Calculated properties

With GGA-PBEsol, we obtain for tetragonal AlCo2Ta2 in P4/mbm (-1.5% biaxial strain in the (001) plane) a density of states N(E) averaged over approximately EF ± 0.2 eV of 0.622 states/eV per atom and a mean in-plane stress σ∥ (positive = tensile) of -3.858 GPa.
With HSE, we obtain for tetragonal Ni2Pt2Co3Mn in P-4m2 (at 12 GPa) a density of states N(E) averaged over approximately EF ± 0.2 eV of 0.358 states/eV per atom, a spin polarization around the Fermi energy of -36.09 % and a maximum local spin moment of 4.010 μ_B.